| compound | space group | theory | atomic volume [Å³/atom] |
|---|---|---|---|
| rhombohedral NaZnSc(SO4)3 | R3c, No. 161 | r2SCAN | 13.3 |
| trigonal Rh2Ir2Pt | P-3m1, No. 164 | r2SCAN | 14.2 |
| KSr2NpBr8 | P2/m | r2SCAN+rVV10 | 37.2 |
| CsRbAuP | P21/m | r2SCAN+rVV10 | 32.1 |
| monoclinic Rb2Au2UTe4 | C2/m, No. 12 | r2SCAN+rVV10 | 34.1 |
| Mg8PdSn2 | Immm | r2SCAN | 21.6 |
| UBr2Cl | Cmcm | r2SCAN+rVV10 | 28.9 |
| Sc3Ni8Ge | R3m | r2SCAN | 13.1 |
| orthorhombic CaPdSn2 | Cmcm, No. 63 | r2SCAN | 23.2 |
| orthorhombic SiH4Se | Amm2, No. 38 | r2SCAN+rVV10 | 15.8 |
| rhombohedral Mn2AuC | R-3m, No. 166 | r2SCAN | 12.3 |
| Li2HgPdBr6 | P1 | r2SCAN+rVV10 | 26.1 |
| orthorhombic ordered RbNa0.5Li0.5O | Ibam, No. 72 | r2SCAN+rVV10 | 16.1 |
| monoclinic Ba2CeReO6 | C2/m, No. 12 | r2SCAN+U | 15.3 |
| tetragonal MgAg6Au | P4/mmm, No. 123 | r2SCAN | 17.4 |
| triclinic BaTi11O20 | P-1, No. 2 | r2SCAN+U | 11.3 |